| Compound | Symmetry | Theory | Magnetic moment [μB/atom] |
|---|---|---|---|
| monoclinic CuWO4 | C2/c | r2SCAN+U | 0.0 |
| trigonal BaMg2Sb2 | P-3m1 | SCAN | 0.0 |